Task: estimate the r2SCAN+DMFT on the frontier bands at 600 K result for Ge2VO6 (P42/mnm) (bands: r2scan, kelvin: 600).
Answer: instantaneous local moment √⟨m_z²⟩ from DMFT for the frontier bands 1 Bohr magnetons